Computed values

compound, space group, case, method, remark, surface energy [J m-2]
Cd11Na3, Immm, (123) slab, r2SCAN+rVV10, perhaps lowered by a distortion, 0.63
RuTa2, I4/mmm, (103) slab, DFT-r2SCAN, -, 2.49
In2Ni2Sc, P-3m1, "(0001) slab, no spin", r2SCAN+rVV10, -, 1.39
LaBaF5, C2/c, (041) slab, DFT-r2SCAN, -, 0.49
Nb2LiO5, Cmcm, (021) slab, DFT-r2SCAN, -, 0.90
W3Ti, Fm-3m, (331) slab, DFT-r2SCAN, -, 3.25
Ag2TeI4, C2/m, (110) slab, r2SCAN+rVV10, -, 0.10
NaSi2N3, Cmc21, (110) slab, DFT-r2SCAN, -, 1.56
TiIn2O5, Pnma, (100) slab, DFT-r2SCAN, -, 1.01
BaPt2SnBi, P21/m, (103) surface, DFT-r2SCAN, -, 0.69
FeB-type TiSi, Pnma, (110) slab, DFT-r2SCAN, -, 1.91
Co3Fe3Si2, R3m, (01-15) slab, DFT-r2SCAN, -, 2.58
YGd3O6, R-3, (21-34) slab, DFT-r2SCAN, -, 1.24
Sc5Se6, C2/m, (20-1) slab, DFT-r2SCAN, -, 0.54
Ba2As2O7, P-1, (10-1) slab, DFT-r2SCAN, -, 0.56
Tl4SrLi, Cmcm, (010) slab, DFT-r2SCAN, -, 0.48